Formula; Space group; Case; Theory; Remark; Result
Cd₄SnS₄Se; R3m, No. 160; -; DFT (PBEsol); -; formation energy -0.53 eV/atom
TiRuRhAl; F-43m; (110) surface, 4.3 Å film; WC; doubtful: it includes the strain energy of another functional's geometry; surface energy 2.45 J/m2